Computed values

* hexagonal ZrWCS (#187), neutral O interstitial, 32-atom simulation cell: GGA-PBEsol near-Fermi-level density of states (DOS, window half-width ≈ 0.4 eV) 0.378 states/eV per atom
* tetragonal VNbO4(100) (#113), t_film = 7.0 Å: GGA-PBEsol surface energy 1.07 J m-2
* In2AlN2P (Cm): r²SCAN calculated energy gap between occupied and unoccupied states 0.090 eV
* antifluorite disodium telluride, neutral missing Na atom, 24-atom simulation cell: GGA-PBE average nearest-neighbor outward relaxation at the defect site 0.067 Å, maximum host-atom displacement Δr_max 0.114 Å